Calculated properties

* α-Ga$_{2}$O$_{3}$:W (R-3c) with W_Ga on 6.25% of Ga sites, 2.6×10²¹ cm⁻³, periodically doped with neutral impurities, r2SCAN cell parameters from before doping, excluding SOC: TASK on r2SCAN geometries (remark: not checked against measurements) calculated W d in-gap level position (majority spin, mean) relative to the valence band maximum 3.79 eV, calculated bottom edge of the W d level (majority spin) in the gap relative to the VBM 3.73 eV, calculated upper band edge of the in-gap W d level (majority spin) above the VB edge 3.89 eV, filling of the majority-spin W d level in the gap 100 %, share on W of the majority-spin W d level in the gap 78 %
* substitutionally W-doped MgZnO$_{2}$ (Pmc21, 12.5% of Zn sites, 2.6×10²¹ cm⁻³), chemically ordered alloy, supercell of neutral dopants, lattice constants from undoped r2SCAN, m dopant site, SOC not included: r²SCAN (remark: not checked against measurements; the host is distorted throughout the cell; another form is close in energy, and other methods may prefer it; the valence band edge is ill-defined) calculated W d in-gap level position (majority spin, mean) relative to the valence band maximum 2.68 eV, calculated bottom edge of the W d level (majority spin) in the gap relative to the VBM 2.55 eV, calculated upper band edge of the in-gap W d level (majority spin) above the VB edge 2.80 eV, filling of the majority-spin W d level in the gap 100 %, share on W of the majority-spin W d level in the gap 73 %